DFT results

a-In-Zn-O (cation ratio In:Zn = 2:1), In atom (bonded to 5 O; 2.66 Å from the defect) at an O vacancy holding two H (charge 0; as two H on metals; the missing O was bonded to 4 In; nearest metals In at 2.1 Å, In at 2.2 Å, In at 2.7 Å, In at 3.0 Å and In at 3.5 Å) by LAK on r²SCAN geometries (remark: such values missed their lab check, which had only other elements; a learned potential made the glass; the structure isn't a minimum in HSE06) -> ¹¹⁵In quadrupole coupling C_Q (eQV_zz/h) 244 MHz